Calculated properties

Compound, Symmetry, Functional, Result
KTcF5, "C2/c, No. 15", DFT-r2SCAN, average net Bader charge per K atom 0.92 e; average net Bader charge per Tc atom 2.44 e; average net Bader charge per F atom -0.67 e
SrMnTi(PO4)3, "Cc, No. 9", r2SCAN+U, average net Bader charge per Sr atom 1.73 e; average net Bader charge per Mn atom 1.99 e; average net Bader charge per Ti atom 2.51 e; average net Bader charge per P atom 3.90 e; average net Bader charge per O atom -1.49 e
Zr4CuC2, "Cmcm, No. 63", DFT-r2SCAN, average net Bader charge per Zr atom 1.55 e; average net Bader charge per Cu atom -1.83 e; average net Bader charge per C atom -2.18 e
YPd2Al, R-3m, DFT-r2SCAN, average net Bader charge per Y atom 1.75 e; average net Bader charge per Pd atom -1.61 e; average net Bader charge per Al atom 1.46 e
Eu2OCl3, "C2/m, No. 12", DFT-r2SCAN, average net Bader charge per Eu atom 1.83 e; average net Bader charge per O atom -1.39 e; average net Bader charge per Cl atom -0.76 e
In5Se, "C2/m, No. 12", DFT-r2SCAN, average net Bader charge per In atom 0.19 e; average net Bader charge per Se atom -0.95 e
YbTl3, "Pm-3m, No. 221", DFT-r2SCAN, average net Bader charge per Yb atom 1.34 e; average net Bader charge per Tl atom -0.45 e
Sr2YNi9, R-3m, DFT-r2SCAN, average net Bader charge per Sr atom 1.17 e; average net Bader charge per Y atom 1.73 e; average net Bader charge per Ni atom -0.45 e